Computed values

According to GGA-PBEsol, Cl incorporated on the S sublattice (site 2 of 6) in Cd2HgS3 in Cm, #8 (1/18 substitution) has a ΔE_sub of 0.2 eV. At the GGA-PBEsol level, Ca substituting for Mg (next to 4 Pt and 4 Rh) in Mg3RhPt2 in P-3m1 (1 in 24) shows a ΔE_sub of 0.8 eV. At the r²SCAN level, Nb substituting for Zr (next to 3 Si and 4 Zn) in Zr2ZnSi in C2 (1 in 14) shows a ΔE_sub of 0.7 eV. According to HSE, Ir incorporated on the Si sublattice in α-quartz SiO2 (1/9 substitution) has a ΔE_sub of 10.1 eV.